GGA-PBEsol run on Cu3FeS4 (space group P-43m) finished: bulk modulus K = 45 GPa
MACE-MPA-0 (machine-learned potential) run on MoMnFeGa (space group F-43m) finished: bulk modulus K = 197 GPa
DFT-LDA run on TaMnO2F4 (space group P4/mmm), m/n superlattice, m = 1, n = 1 finished: near-Fermi-level density of states (DOS, window half-width ≈ 0.4 eV) = 0.132 states/eV per atom, spin polarisation of the electronic states near the Fermi level = 45.84 %, largest local magnetic moment (spin contribution) = 3.030 μB
r2SCAN meta-GGA run on Pd3In (space group Pm-3m) finished: near-Fermi-level density of states (DOS, window half-width ≈ 0.4 eV) = 0.716 states/eV per atom